reaction tmm* + O* → CH2C(CH)CH2* + OH* on Ru(10-11), tmm: trimethylenemethane by rev-vdW-DF2 (remark: not checked against measurements) => surface reaction energy ΔE, each adsorbate in its own cell 0.46 eV
a-HfO2 with a surface OH coverage of 6.7 per nm², reaction O-H* + Hf(NMe2)4 → O-Hf(NMe2)3* + HNMe2 (Hf(NMe2)4 = tetrakis(dimethylamido)hafnium) at a full inhibitor layer of butylamine (bound by BuNH2 + OH* → C4H10N* + H2O; 4.2 per nm²), less one molecule per cell,, 1.19 nm² periodic slab model by r2SCAN+rVV10 (remark: not checked against measurements; one patch of a glass that a learned potential made; the separated products may be too high) => ΔE_rxn (separated reactants → separated products) -1.01 eV
OH-terminated α-cristobalite SiO2(101), 4.9 single SiOH/nm², reaction Ta-O-H* + Hf(NMe2)4 → Ta-O-Hf(NMe2)3* + HNMe2 (next cycle's ligand exchange; following O-H* + TaCl5 → O-TaCl4* + HCl and then O-TaCl4* + H2O → O-TaCl3(OH)* + HCl and then O-TaCl3(OH)* + H2O → O-TaCl2(OH)2* + HCl and then O-TaCl2(OH)2* + H2O → O-TaCl(OH)3* + HCl and then O-TaCl(OH)3* + H2O → O-Ta(OH)4* + HCl; the grafted Ta is bonded to one O and one OH of the surface), 1.63 nm² simulation cell by ωB97M-V//r2SCAN+rVV10 (remark: not checked against measurements) => ΔE_rxn from the separated reactants to the separated products -1.69 eV, energy of the adsorbed products relative to the separated reactants, before desorption -2.55 eV, desorption energy E_des (gaseous product) 0.85 eV
surface reaction acac(ads) + O(ads) → CH3C(O)CHC(CH2)O(ads) + OH(ads) on Rh(111), acac: acetylacetonate by rev-vdW-DF2 (remark: not checked against measurements) => surface reaction energy ΔE, each adsorbate in its own cell 0.00 eV
splitting of chemisorbed RuCl(CO) into adsorbed Ru(CO) and a chlorine adatom on Al-terminated RuAl(100) by rev-vdW-DF2 (remark: this method puts whole depositions too far uphill) => surface reaction energy ΔE, each adsorbate in its own cell -0.13 eV
AlH2I* → AlHI* + H* on Mo(110) by r2SCAN+rVV10//rev-vdW-DF2 (remark: this method puts whole depositions too far uphill; a bond is so stretched that an adsorbate may be little more than its pieces; an adsorbate has partly split) => surface reaction energy ΔE, each adsorbate in its own cell -0.04 eV
a-Al2O3 with a surface OH coverage of 7.2 per nm², reaction C2H5S* + H2 → EtSH + H* at a full inhibitor layer of ethanethiol (bound by EtSH + OH* → C2H5S* + H2O; 4.5 per nm²), 1.11 nm² periodic slab model by HSE06-D3(BJ)//r2SCAN+rVV10 (remark: r2SCAN+rVV10 missed its lab check on layers' densities and losses; one patch of a glass that a learned potential made; the slab has a lower form) => reaction energy with the products still adsorbed, referenced to the separated reactants 0.57 eV, ΔE_rxn (separated reactants → separated products) 1.39 eV, desorption energy E_des of the gas-phase product 0.82 eV
the reaction cyclo[CH(SiI)CHCHCHCH]* → cyclo[CH(Si)CHCHCHCH]* + I* on Ni/Si-terminated NiSi(111) by optB88-vdW//rev-vdW-DF2 (remark: not checked against measurements) => surface reaction energy ΔE, each adsorbate in its own cell -0.66 eV
reaction TiBr4* + SiI3* → TiBr3* + SiBrI3* on Si-terminated TiSi(210) (axes b < c < a) by optB88-vdW//rev-vdW-DF2 (remark: this method puts whole depositions too far uphill; an adsorbate has partly split) => surface reaction energy ΔE, each adsorbate in its own cell 0.42 eV
otherwise H-covered Si(110), reaction Si2H5* → SiH* + SiH4(g) (elimination from an adsorbed fragment; the group's SiH3 leaves with one of its own H atoms) at two bonded surface atoms (Si-Si2H5 and Si-H), 1.25 nm² cell by ωB97M-V//r2SCAN+rVV10 with a CCSD(T) cluster correction (remark: not checked against measurements) => reaction energy to the separated products 2.28 eV
the reaction SiHOC(CH3)(CHC(CH3)(O))* → acac* + SiH* on Si-terminated PtSi(011) (axes b < a < c), acac: acetylacetonate by optB88-vdW//rev-vdW-DF2 (remark: not checked against measurements) => surface reaction energy ΔE, each adsorbate in its own cell 0.63 eV
CH3N(CH3)CH2CHN(CH3)CH3* → CH3N(CH3)CHCHN(CH3)CH3* + H* step on the Ni-terminated δ-Ni2Si(100) slab (axes b < a < c) by optB88-vdW//rev-vdW-DF2 (remark: not checked against measurements) => surface reaction energy ΔE, each adsorbate in its own cell 0.23 eV